Computed values

Calculations on trigonal NbMoZrN3 (P3m1) with PBEsol (remark: without LO-TO splitting) yield a highest optical phonon frequency at Γ of 571 1/cm. With PBEsol, we obtain for tetragonal ZnZr2Ge (P4/mmm) (remark: without LO-TO splitting) a highest optical phonon frequency at Γ of 227 1/cm. Calculations on Ir3CuAl4 (P4/mmm) with r2SCAN yield an E_form of -0.8 eV per atom. With PBEsol, we obtain for cadmium gallate spinel a max. Γ phonon freq. (computed cell) of 693.3 1/cm. Calculations on orthorhombic PtTi3B4 (Pmmm) (on the lattice of V3PtB4) with vdW-DF-cx yield an electronic density of states near the Fermi level (within about 0.2 eV) of 0.378 states/eV per atom. Calculations on monoclinic HgZn2AgMg2 (C2/m) (+1.5% biaxial strain in the (001) plane) with r2SCAN (remark: doubtful) yield a ΔE vs. the undeformed cell of 3.948 meV atom⁻¹. With r2SCAN, we obtain for BaIn2AgZn (I4mm) an electronic density of states near the Fermi level (within about 0.2 eV) of 0.495 states/eV per atom. With AM05+SOC, we obtain for cubic InCu2 (Fd-3m) (remark: doubtful: it includes the strain energy of another functional's geometry) an E_form of 0.0 eV per atom. Experiment gives InCu2 (η, P63/mmc) a formation enthalpy of -24 kJ/mol. Calculations on MgCd2S3 (P3m1) with LDA yield a mh* (harmonic average over directions) of 0.373 m_e. With r2SCAN, we obtain for Si3Al5 (Cmmm) a volume of 15 Å^3/atom. Calculations on rhombohedral AlNaS2 (R3m) with PBEsol yield a mh* (harmonic average over directions) of 0.747 m_e, an arithmetic mean of the Voigt and Reuss shear moduli of 34.15 GPa, an isotropic Young's modulus in the Voigt–Reuss–Hill (VRH) scheme of 86.66 GPa, a second-order elastic constant C11 of 136.4 GPa and a second-order elastic constant C12 of 43.45 GPa. Calculations on orthorhombic Co2ScBSi (Fmm2) with BLYP yield a volume of 12 Å^3/atom. With HSE06+BSE, we obtain for trigonal Al6N5P (P31m) a refractive index at 589 nm including excitonic effects of 2.431. With rev-vdW-DF2, we obtain for tetragonal Al4HgIn3Zn4 (I4mm) (remark: doubtful: it includes the strain energy of another functional's geometry) a ZnInAl–ZnHgAl mixing energy (P4/nmm endmembers as reference) of -0.660 meV atom⁻¹. With LDA, we obtain for rhombohedral Pt3SSe5 (R3) an electronic density of states near the Fermi level (within about 0.4 eV) of 0.220 states/eV per atom. With PBEsol, we obtain for orthorhombic Pt2PdSrO6 (Cmmm) an electronic density of states near the Fermi level (within about 0.2 eV) of 0.183 states/eV per atom.